Formula & Space group & System & Theory & EA [eV] & expt. \\
\hline
silicon-I(111) surface & - & 15.7 Å film, hydrogen-capped & HSE06@PBE & 3.56 & - \\
SnSi5 & P3m1 & (11-20) surface, 6.0 Å film, hydrogen-capped & GGA-PBEsol & 3.43 & - \\
InS & P63/mmc & sheet, 4 layers & vdW-DF-C09 & 4.80 & - \\
SiCO$_4$ & - & (010)-oriented film, about 8 Å thick (on the ordered crystal's own axes), with Te for the outermost O & rVV10 & 3.81 & - \\
cubic gallium arsenide(110) surface & - & 12.1 Å film & r2SCAN meta-GGA & 3.97 & electron affinity = 4.07 eV (single crystal, (110) face, photoelectric threshold minus gap) \\
indium arsenide & - & (110)-oriented film, about 9 Å thick, with P for the outermost As & HSE03 & 3.95 & - \\
MgCdZnO$_3$(11$\bar{2}$0) surface & No. 156 & 6.3 Å film & r2SCAN meta-GGA & 3.98 & - \\
B$_4$N$_3$P(010) surface & No. 8 & 6.8 Å film & GGA-PBEsol & 3.62 & - \\
rubidium fluoride(001) surface & No. 225 & 16.4 Å film & HSE06@PBE & 0.62 & - \\
rocksalt magnesium oxide(110) surface & - & 6.0 Å film & r2SCAN meta-GGA & 2.31 & MgO (Fm-3m): electron affinity = 1.2 eV \\
α-cristobalite germanium dioxide(100) surface & - & 7.5 Å film & PBE0@PBE & 3.96 & - \\
Sn$_2$ZnO$_3$(100) surface & No. 12 & 13.3 Å film & GGA-PBEsol & 3.06 & - \\